Computed values

orthorhombic WBiSbO6 (Pca21, orthorhombic) | r²SCAN+rVV10 | net magnetization 0.00 μ_B/atom
hexagonal TiAg2O3 (P63cm, hexagonal) | r²SCAN+U | density ρ 6.44 g cm⁻³ | E_compound − E_competing phases 0 meV atom⁻¹
tetragonal TaCuAg2Te4 (P-42m, tetragonal), temperature: 600, bands: hse06, carriers: electrons, doping: 19 | AMSET without the carriers' screening of phonons (r²SCAN's bands fitted to HSE06's, with spin-orbit coupling) | AMSET-predicted Seebeck coefficient α at 600 K for 10¹⁹ cm⁻³ electron doping -500 uV/K | maximum n-type power factor at 600 K (AMSET) 17.2 μW/(cm K²) | AMSET-calculated best-axis power factor (PF) at 600 K, maximized over electron concentration 22.5 μW/(cm K²) | AMSET n-type PF_best/PF_worst at 600 K and the optimal doping for the best axis 1.5 | peak n-type ZT at 600 K with an assumed lattice thermal conductivity 0.75
trigonal Ag4Li5Sb3 (P3m1, trigonal), (10-11) surface plane | r²SCAN | surface energy per unit area 0.48 J/m²
cubic Sn4GeSi3 (P-43m, cubic) | r²SCAN | elastic shear modulus 41 GPa | elastic modulus 100 GPa
tellurite (TeO2) | a calculation of effective masses (r²SCAN on HSE06+D3's structure, without spin-orbit coupling) | DOS effective mass of electrons mde 0.59 m0 | density of states effective mass of holes mdh 1.23 m0 | average hole effective mass 1.13 m0 | smallest splitting between the lowest and next conduction bands near the conduction band minimum 0.49 eV | lightest principal electron mass 0.31 m0 | largest principal value of the conduction-band effective mass tensor 1.02 m0
monoclinic GeIrS (P21/c, monoclinic) | r²SCAN+rVV10 | heat of formation -0.54 eV atom⁻¹
Ga2WN4 (R-3) | MPB, on r²SCAN with the gap of HSE06 | minimum pitch between two waveguides at 532 nm 655 nm
monoclinic Al2BiY3O9 (P21/c, monoclinic) | r²SCAN | density ρ 5.34 g cm⁻³ | cohesive energy Ec 6.40 eV atom⁻¹
hexagonal SnTi2Hf3B8 (P-6m2, hexagonal) | r²SCAN | elastic shear modulus 188 GPa | elastic modulus 436 GPa
cubic HfOS (P213, cubic) | r²SCAN | V/N 15.3 Å^3/atom
rhombohedral AlGeSi2Te (R-3m, rhombohedral) | HSE06 with spin-orbit coupling where it matters, over all directions | electron effective mass 0.46 m0